the lutetium niobium oxide Lu4Nb2O11 [No. 155] was studied in HSE06, on the structure from r2SCAN, of the electrons alone, at long wavelengths, where its refractive index in HSE06 equals 1.914 and its birefringence in HSE06 equals 0.047.
Within HSE06, on the structure from r2SCAN+rVV10, of the electrons alone, at long wavelengths, α-quartz BeF2 [No. 152] is found to have a refractive index in HSE06 of 1.343 and a birefringence in HSE06 of 0.003. In experiments on BeF2 (amorphous), the refractive index is 1.275 (visible light, printed wavelength doubtful).